Simulation summary

Q: What does PBEsol on rescaled r2SCAN geometries give for fluorine trapped by the boron vacancy in hexagonal TaB2 (P6/mmm) (remark: not checked against measurements; the real crystal is probably full of vacancies, unlike this ideal one)?
A: The log₁₀ c_v for 50% F trapping at 100 °C (c_v in vacancies per host atom) is -26.3, the log₁₀ c_v for 50% F trapping at 400 °C (c_v in vacancies per host atom) is -14.9 and the log₁₀ c_v for 50% F trapping at 800 °C (c_v in vacancies per host atom) is -9.6.

Task: estimate the HSEsol result for the complex formed by a vacant O site and Y-site Hf in C-type Y2O3 (most stable configuration of each charge state) (remark: not checked against measurements).
Answer: lowest eigenvalue of the elastic dipole tensor in charge state +1, with the Fermi level at the VBM (positive for lattice expansion) -7.8 eV, middle eigenvalue of the elastic dipole tensor, charge state +1, E_F at the valence band maximum (positive for lattice expansion) -6.0 eV and elastic dipole tensor, max. principal value (q = +1, E_F at VBM, > 0 for expansion) -4.0 eV

Task: estimate the r2SCAN+rVV10 on r2SCAN geometries result for one W interstitial in porous carbon-doped oxide (SiCOH) with a methyl-to-Si ratio of 2/3 (charge state +1, E_F at midgap, averaged over the lowest-energy site of each cell) (remark: not checked against measurements; the glass is a bond-switching model).
Answer: heat of solution relative to bulk W 5.77 eV and solution energy with a gas-phase W atom as reference -2.59 eV

Q: What does HSE06 ΔSCF give for a Ge atom (bonded to 1 Si at 2.42 Å and 2 Ge at 2.48 to 2.53 Å; 2.0 Å from the defect's centre; 1.8 Å into the Si0.5Ge0.5 from the interface) at a Si vacancy (charge -2; 0.7 Å into the Si0.5Ge0.5 from the interface) in a stack of pseudomorphic Si0.5Ge0.5 layer on the Si(001) substrate (remark: atoms' shifts narrowly missed their lab check; one small model of the interface; not converged with the cell's size)?
A: The ΔBE(Ge 2p) vs. the interior average of defect-free Si0.5Ge0.5 is -1.03 eV.